Rb2KTcO4 (I-4) was studied in HLE16 (remark: doubtful), where its mean electronic relative permittivity equals 2.609 and its long-wavelength refractive index (mean over directions) equals 1.615.
Within PBEsol, LaCo2Al (R-3m) (remark: doubtful: it relaxed to a cell whose proportions differ from the given one's by over 8%) is found to have a formation energy of -0.26 eV/atom.
AlAsO4 (Cmcm) was studied in PBEsol, where its mean electron effective mass equals 0.39 m_e.
Within rMS-RPBEl, Hg2GaAl (C2/m) is found to have a density of states within about 0.2 eV of the Fermi level of 0.376 states/eV per atom.
RuAl2 (I4/mmm) (uniaxial [001] strain of +2.25%) was studied in r2SCAN, where its lowest optical phonon at the zone centre (negative if imaginary) equals 248.0 cm⁻¹.
Within r2SCAN, InAl2NAs2 (I-4m2) is found to have a volume of 19.1 Å³/atom.
MgCdZn2Te4 (P-42m) was studied in SevenNet-0 (machine-learned potential), where its formation energy equals -0.59 eV/atom.
Within r2SCAN, HgSnS2 (R-3m) is found to have a lowest optical phonon at the zone centre (negative if imaginary) of -63.07 cm⁻¹.
Within PET-OMAD-S (machine-learned potential), HfWN2 (P-6m2) is found to have a formation energy of -0.93 eV/atom.
BaB2PbO6 (R-3) was studied in HSE06, where its lowest optical phonon at the zone centre (negative if imaginary) equals 81.46 cm⁻¹.
InGaAl2P4 (Cm) (-3% biaxial strain in the (001) plane) was studied in r2SCAN, where its lattice constant a equals 12.70 Å, its lattice constant b equals 3.821 Å, its lattice constant c equals 6.969 Å, its density equals 3.600 g/cm³, its mean distance to the nearest neighbour equals 2.351 Å and its shortest distance from In to its first shell of neighbours equals 2.485 Å.
ZnSe2C2O6F6 (R-3) was studied in HSE06+D3(BJ), where its formation energy equals -1.15 eV/atom.